Calculated properties

formula	space group	case	method	computed band gap [eV]
Y0.25Bi0.75F3	#62	statistically disordered mixed crystal	DFT-HSE06	6.72
Cu2TeCl6	R-3	-	r2SCAN+rVV10	1.63
AuBaSr	#107	-	r2SCAN+rVV10	0.00
Hf0.75Ti0.25O2	#14	statistically disordered mixed crystal	DFT-HSE06	4.41